DFT results

Mg4ZnS3Se2 (R3m), -1% biaxial strain in the (0001) plane / r²SCAN / volume: 23.1 Å³ per atom